Computed values

Task: estimate the r²SCAN result for tetragonal UFeGa₅ (#123) (uniaxial strain ε = +3% along [110]) (remark: doubtful: the run may have ended in a false, metastable or unconverged electronic or spin state).
Answer: average DOS within approximately ±0.2 eV of the Fermi level 0.786 states/eV per atom, spin polarisation near the Fermi level -18.22 % and maximum atom-resolved spin moment 1.447 μB

Task: estimate the rMGGAC result for Cr3NbHf2N6 (P3m1).
Answer: average DOS within approximately ±0.4 eV of the Fermi level 0.229 states/eV per atom, spin polarisation near the Fermi level -24.11 % and maximum atom-resolved spin moment 2.636 μB

Q: What does r2SCAN0 give for cubic tetrachlorosilane (#217) (at 0.5 gigapascals)?
A: The calculated band gap is 8.3 eV.

Task: estimate the MVS result for MgLi3 (Pm-3m) (on the lattice of MgGa3).
Answer: average DOS within approximately ±0.2 eV of the Fermi level 0.394 states/eV per atom

Q: What does HSE06 give for cubic magnesium hexafluorostannate (#225)?
A: The calculated direct band gap is 7.483 eV.

Q: What does PET-OMat-S (machine-learned potential) give for cubic IrPd₃ (#221)?
A: The formation energy per atom is 0.1 eV/atom.

Task: estimate the N12 result for TaW2Ga (Ama2).
Answer: average DOS within approximately ±0.2 eV of the Fermi level 0.437 states/eV per atom

Q: What does GGA-PBEsol give for SrPtO3 (Cmcm)?
A: The formation energy per atom is -1.6 eV/atom.

Q: What does HSE06 give for NaSbO2 (C2/c) (remark: doubtful: it relaxed to a cell whose proportions differ from the given one's by over 8%)?
A: The volume is 16 Å3/atom.

Task: estimate the HSE06 result for monoclinic manganese(II) carbonate (#13) (120° spin-spiral state).
Answer: calculated band gap 4.8 eV

Q: What does EAM (force field) give for cubic TiNi₄Au (#216) (remark: without LO-TO splitting)?
A: The highest phonon wavenumber at q = 0 (without LO–TO splitting) is 395 cm-1.

Q: What does PET-OMat-S (machine-learned potential) give for Pt2NiCu9 (Cmmm) (+4.5% biaxial strain in the (001) plane, other dimensions held)?
A: The strain energy E_s is 47.82 meV/atom and the ⟨σ_∥⟩ (tension positive) is 12.16 GPa.

Q: What does revTPSS give for tetragonal Na₂LaYS₄ (#119) (remark: doubtful: it includes the strain energy of another functional's geometry)?
A: The formation energy per atom is -1.9 eV/atom.

Q: What does HSE06 give for tetragonal CuAl₃As₂Se₂ (#115)?
A: The volume is 22 Å3/atom.

Task: estimate the HISS result for rhombohedral Zn₂HfSiO₆ (#146).
Answer: calculated band gap 6.6 eV

Q: What does SCAN give for cubic ordered NiSi₀.₅Ge₀.₅ (#225)?
A: The average DOS within approximately ±0.2 eV of the Fermi level is 0.349 states/eV per atom and the average Fermi velocity is 6.719 10⁵ m/s.